Simulation summary

| Formula | Case | Theory | Remark | Quadrupole coupling C_Q of ¹⁷O [MHz] |
|---|---|---|---|---|
| amorphous InGaZnO4 (cooled at 3 K/ps) | O atom (bonded to 1 In and 2 Ga at 1.86 to 2.27 Å), defect-free, quenched sample 1 | r2SCAN with semicore states | such values missed their lab check; a learned potential made the glass | 5.90 |